Calculated properties

Formula & System & Method & Remark & Mean initial-state O 1s core-level shift (CLS) in binding energy vs. the same atoms without the defect [eV] \\
\hline
non-crystalline In–Ga–Zn oxide with [In]:[Ga]:[Zn] = 1:3:2 & 13 non-hydroxyl O atoms (those within 4 Å of the defect) at interstitial H (charge +1; as a hydroxyl; nearest metals Ga at 2.4 Å, Zn at 2.6 Å, Ga at 2.7 Å, Ga at 2.9 Å and Zn at 3.0 Å) & r2SCAN & not checked against measurements; a learned potential made the glass; without the cell's charged background, about 0.2 eV higher per unit of positive charge & 0.06 \\
amorphous In-Ga-Zn oxide (In:Ga:Zn = 2:3:1) & 15 O atoms (those within 4 Å of the defect) at an O vacancy holding one H (charge +1; as H on metal; the missing O was bonded to 1 In, 2 Ga and 1 Zn; nearest metals Ga at 1.8 Å, Zn at 2.2 Å, In at 2.4 Å, Ga at 3.1 Å and Zn at 3.5 Å) & r2SCAN & not checked against measurements; a learned potential made the glass; includes a lasting rearrangement of the glass; without the cell's charged background, about 0.2 eV higher per unit of positive charge & 0.02 \\
amorphous In-Ga-O with In:Ga = 1:2 & 12 non-hydroxyl O atoms (those within 4 Å of the defect) at interstitial H (charge +1; as a hydroxyl; nearest metals Ga at 2.3 Å, Ga at 2.5 Å, Ga at 2.6 Å, In at 2.8 Å and In at 2.9 Å) & r2SCAN & not checked against measurements; a learned potential made the glass; without the cell's charged background, about 0.2 eV higher per unit of positive charge & 0.12 \\